{"compound": "methylated amorphous SiO2 (a model of SiOCH), with 2.8 Si-CH3 and 1.4 OH per nm², carrying the product of O-H* + RuCp2 → O-Ru(C5H5)* + CpH", "system": "reaction Ru(C5H5)* + H2 → RuH* + CpH, 1.45 nm² cell, gas at 10 Pa", "method": "transition-state theory on r2SCAN+rVV10", "remark": "not checked against measurements; one patch of a glass that a learned potential made; the slab may have a lower form; with estimated vibrations", "E_a for desorption of the gaseous product (Arrhenius, 250 °C) [eV]": 2.90, "log10 of the prefactor of desorption of the gaseous product in s⁻¹ at 250 °C": 18.5, "log10[k_des(product) (s⁻¹)] at 250 °C": -9.5}
{"compound": "InGaZnO₄ (amorphous)", "system": "Zn atom (neighbours O at 1.92, 1.94 and 1.99 Å; nearest metal Ga at 2.90 Å; 4.47 Å from the defect) with the most spin in its sphere at an O vacancy holding one H (charge 0; as H on metal; the missing O was bonded to 3 In and 1 Ga; nearest metals Ga at 1.7 Å, In at 2.0 Å, In at 2.3 Å, In at 2.5 Å and Ga at 3.4 Å)", "method": "LAK on r2SCAN geometries", "remark": "a learned potential made the glass; this form is never the stable one in HSE06", "N_s↑ − N_s↓ in the atom's PAW sphere [electrons]": 0.080, "l = 1 projected spin population in the atom's PAW augmentation sphere [electrons]": 0.066, "l = 2 spin population in the atom's PAW augmentation sphere [electrons]": -0.005}
{"compound": "amorphous HfO₂ surface bearing 6.7 OH groups per nm²", "system": "reaction O-H* + Hf(MeCp)2Me(OMe) → O-Hf(MeCp)2(OMe)* + CH4 (Hf(MeCp)2Me(OMe) = methoxo(methyl)bis(methylcyclopentadienyl)hafnium) at a full inhibitor layer of butylphosphonic acid (bound by BuPO3H2 + OH* → PC4H10O3* + H2O; 3.3 per nm²), less one molecule per cell,, 1.19 nm² cell", "method": "optB88-vdW//r2SCAN+rVV10", "remark": "not checked against measurements; an unconfirmed saddle; one patch of a glass that a learned potential made", "saddle-point energy relative to the isolated reactants [eV]": -0.57, "activation barrier from the adsorbed state [eV]": 0.83, "inhibitor-induced shift in transition-state energy (inhibited minus uninhibited surface, each at its best site) [eV]": 0.08}
{"compound": "gas-phase OH⁺ formation via e⁻ + HCOOH → HCO + OH⁺ + 2e⁻", "system": "parent molecule: formic acid", "method": "PBE0-D3(BJ)//ωB97X-D3(BJ)", "0 K thermochemical limit for the reaction [eV]": 17.58}
{"compound": "Al₇GaN₈", "space_group": "No. 8", "system": "B-for-N substitution (B(N)), an ordered alloy, on the 4b site with 3 Al + 1 Ga neighbours at a mean 1.90 Å", "method": "HSE06", "zero-phonon line for hole capture in charge state -1 [eV]": 2.71, "relaxation energy E_rel (hole capture, initial charge -1) [eV]": 0.69, "⟨ħω⟩ (h⁺ capture, initial q = -1) [meV]": 74, "HR factor S, lower limit (h⁺ capture, charge state -1)": 9.3, "ΔE_b (classical, nonradiative hole capture, q = -1) [eV]": 1.47, "E_em (radiative h⁺ capture, initial charge -1) [eV]": 2.02}
{"compound": "gaseous BeI", "system": "name: beryllium monoiodide", "method": "ωB97M-V//ωB97X-D3(BJ)", "energy of the optimised cation relative to the vertically ionised molecule [eV]": -0.09, "E(anion//anion) − E(anion//neutral) [eV]": -0.22}
{"compound": "bare cubic TaN(100), distorted", "system": "etch step CCl4(g) → CCl3 (on 2 Ta) + Cl (on 1 Ta), where the CCl3 is held only through its Cl, with no bond from its C to the surface (CCl4 breaking its C-Cl bond), 1.54 nm² cell", "method": "rev-vdW-DF2//r2SCAN+rVV10", "remark": "not checked against measurements; a far lower form of the product probably exists; its electronic state is in doubt; the ideal slab's distortion is peculiar to this cell", "reaction energy relative to the separated reactants [eV]": -3.14}
{"compound": "the aqueous cleavage of the Si-Si bond of Si(SiH3)F2-SiH3 (a cluster model of silicon) by H3PO4", "system": "3 further explicit waters, etchant at 1 mol/L, associative path", "method": "ωB97M-V/C-PCM//B3LYP-D4", "remark": "this method missed its lab check; in ωB97M-V/SMD it lies below a neighboring minimum, so is no barrier from that side; the vibrations don't confirm a saddle", "Gibbs free energy of the first transition state (Si-O bond formation) relative to the separated reactants at 25 °C [kJ/mol]": 21.8}
{"compound": "L12 Al₃Sc Σ5 (210)[001] symmetric tilt boundary with Ti replacing Sc", "system": "2.68 solute atoms per nm²", "method": "r²SCAN", "minimum Ti-Al distance [Å]": 2.75, "expansion normal to the boundary relative to the clean boundary [Å]": 0.00}
{"compound": "gaseous NiCl2", "system": "name: nickel dichloride", "method": "CCSD(T)//ωB97X-D3(BJ)", "remark": "not checked against measurements", "vertical ionisation energy (VIE) [eV]": 11.46, "EA (vertical) [eV]": 3.02, "EA_adiab [eV]": 3.05, "VDE (anion) [eV]": 3.20}
{"compound": "the reaction cyclo[CH(O)CHCHCHCHCH]* → C6H6* + O* on Ir(211)", "method": "optB88-vdW//rev-vdW-DF2", "remark": "not checked against measurements", "reaction energy for separately adsorbed reactants and products [eV]": -1.11}
{"compound": "gas-phase reaction Se(NiPr2)2 → Se(NHiPr)(NiPr2) + propene", "method": "r2SCAN-D4//PBE0-D3(BJ)", "remark": "not checked against measurements", "ΔH‡ (298 K), one step [kJ/mol]": 245.1}
{"compound": "clean W(110) surface", "system": "reaction Mo(CO)6 → Mo(CO)5* + CO* at a full inhibitor layer of hexanethiol (bound by HexSH → C6H13S* + ½ H2; 6.1 per nm²), 1.48 nm² cell, gas at 10 Pa", "method": "transition-state theory on r2SCAN+rVV10", "remark": "not checked against measurements; from a constrained structure, not a true saddle; other bonds change too; the inhibitors move aside, over an unknown barrier; the top may be a constrained point on the way into the layer; with estimated vibrations", "log10 of the prefactor of the reaction from the adsorbed state in s⁻¹ at 250 °C": 10.0, "log10 of the surface reaction rate constant relative to the adsorbed state, k in s⁻¹, T = 250 °C": -15.3}
{"compound": "acid hydrolysis of the Si–N bond in the silicon nitride cluster model Si(NH₂)₃-NH₂ by H₃O⁺ in aqueous solution", "system": "3 further explicit waters, etchant at 1 mol/L, associative path", "method": "ωB97M-V/SMD//B3LYP-D4", "remark": "this method missed its lab check; the change with temperature is unreliable; ωB97M-V's Si-N barriers are far below those from measured etch rates", "Gibbs free energy barrier at 80 °C (largest rise from the reactants or any preceding minimum) [kJ/mol]": 37.9, "log10 of the pseudo-first-order Eyring rate constant per bond in s⁻¹ at 80 °C and 1 mol/L etchant": 7.3, "Gibbs free energy barrier at 160 °C (largest rise from the reactants or any preceding minimum) [kJ/mol]": 36.6, "log10 of the pseudo-first-order Eyring rate constant per bond in s⁻¹ at 160 °C and 1 mol/L etchant": 8.5}
{"compound": "AlCl₃ on the Al-terminated (110) surface of Al₃Ti", "method": "rev-vdW-DF2", "shortest Al-Ti distance (adsorbate Al, surface Ti) [Å]": 2.73, "shortest bond from adsorbate Al to surface Al [Å]": 2.93, "shortest Cl-Al distance (adsorbate Cl, surface Al) [Å]": 2.37, "d_max(Al-Cl) within the adsorbate [Å]": 2.37}
{"compound": "gas-phase dissociation HfCpF3⁺ → HfF3 + Cp⁺", "method": "ωB97M-V//ωB97X-D3(BJ)", "remark": "not checked against measurements", "E_diss at 0 K [eV]": 3.42}
{"compound": "freestanding (210)-oriented film of rocksalt MgO (Fm-3m, 26 cation layers thick)", "system": "bare", "method": "r2SCAN+rVV10", "remark": "not checked against measurements", "mean cation Bader charge Q_B in cation layer 7 from the surface, averaged over the upper and lower faces [e]": 1.67, "mean cation Bader charge Q_B in cation layer 8 from the surface, averaged over the upper and lower faces [e]": 1.67, "mean cation Bader charge Q_B in cation layer 9 from the surface, averaged over the upper and lower faces [e]": 1.67, "mean cation Bader charge Q_B in cation layer 10 from the surface, averaged over the upper and lower faces [e]": 1.67, "mean cation Bader charge Q_B in cation layer 11 from the surface, averaged over the upper and lower faces [e]": 1.67, "mean cation Bader charge Q_B in cation layer 12 from the surface, averaged over the upper and lower faces [e]": 1.67}
{"compound": "first intermediate in the aqueous cleavage of the Si-O bond of Si(OH)2F-OSiH3 (a cluster model of SiO2) by water (helped by HF)", "system": "3 further explicit waters, etchant at 1 mol/L, associative path; at this point: adduct", "method": "B3LYP-D4/C-PCM", "interatomic distance r(Si-O) for the bond to the departing group [Å]": 1.767}
{"compound": "Sb substituting for Si at the Σ9 (221)[1-10] symmetric tilt grain boundary in fluorite CoSi2", "system": "substituting for Si 2.7 Å from the boundary plane, one solute atom per 1.27 nm²", "method": "r²SCAN", "remark": "not checked against measurements", "energy change on moving the solute from a substitutional site in bulk CoSi₂ to the segregation site [eV]": 0.11}
{"compound": "a single Mo adatom on Ru(0001) with Mo in a quarter of its top layer", "method": "GGA-PBEsol", "remark": "not checked against measurements; the added element's arrangement is assumed", "adatom migration barrier for hopping in the most favorable direction [eV]": 0.980}
{"compound": "3C-SiC (F-43m) with As on 1.56% of the C sites (7.6×10²⁰ cm⁻³)", "system": "periodic array of neutral dopants, at the undoped r2SCAN lattice, no spin-orbit coupling", "method": "HSE06 on r2SCAN geometries", "remark": "not checked against measurements", "impurity scattering potential for electrons (rms matrix element times cell volume) at q = 1.44 Å⁻¹ and 0.00 eV from the conduction band edge [eV Å³]": 110}
{"compound": "hydroxylated monoclinic ZrO₂ (1̄11) surface with a bridging OH density of 4.5 nm⁻²", "system": "tetrakis(dimethylamido)hafnium adsorbed on a full inhibitor layer of ethanol (bound by EtOH + OH* → C2H5O* + H2O; 4.5 per nm²), 1.33 nm² cell, gas at 10 Pa", "method": "transition-state theory on optB88-vdW//r2SCAN+rVV10", "remark": "not checked against measurements; with estimated vibrations", "log10(equilibrium coverage) of the molecularly adsorbed species at 250 °C, as a fraction of sites and with reactions neglected": -8.0}
{"compound": "hydroxylated α-Al₂O₃(0001) surface with 15.3 bridging OH groups per nm²", "system": "surface Al atom (bonded to 6 O; 1.2 Å below the surface's top heavy atom; one of 7 alike)", "method": "PBEsol ΔSCF on r2SCAN+rVV10 geometries", "XPS chemical shift of Al 2p3/2 from the substrate component [eV]": 0.28}
{"compound": "amorphous TiO₂ surface bearing 4.1 OH groups per nm²", "system": "TiCl4 adsorbed on a full inhibitor layer of acetic acid (bound by AcOH + OH* → C2H3O2* + H2O; 4.1 per nm²), less one molecule per cell,, 1.46 nm² cell", "method": "r2SCAN+rVV10", "remark": "not checked against measurements; one patch of a glass that a learned potential made", "E_ads of the molecule (negative = bound) [eV]": -0.82}